DFT results

| compound | space group | system | theory | remark | result |
|---|---|---|---|---|---|
| zinc-blende GaAs | F-43m | N on As's site next to Sn on Ga's site, charge 0, spin 1/2, about C3v symmetry | PBEsol on HSE06 geometries | a mean over unlike nuclei or directions | net unpaired spin on all arsenic atoms combined 0.42 electrons; net unpaired spin on all gallium atoms combined 0.25 electrons; net unpaired spin on all nitrogen atoms combined 0.17 electrons; net unpaired spin on all tin atoms combined 0.16 electrons |
| C | Fd-3m | As on C's site next to interstitial C, charge 0, spin 1/2, about Cs symmetry | HSE06 | its atoms moved far from the named sites | net unpaired spin on all arsenic atoms combined 0.00 electrons; net unpaired spin on all carbon atoms combined 1.00 electrons |
| α-quartz SiO2 | - | pair made of arsenic incorporated on the silicon sublattice and hafnium incorporated on the silicon sublattice, q = 0, S = 1/2, approximately C1 symmetry | PBEsol on HSE06 geometries | this charge is never the stable one | net unpaired spin on all arsenic atoms combined 0.40 electrons; net unpaired spin on all hafnium atoms combined 0.00 electrons; net unpaired spin on all oxygen atoms combined 0.57 electrons; net unpaired spin on all silicon atoms combined 0.02 electrons |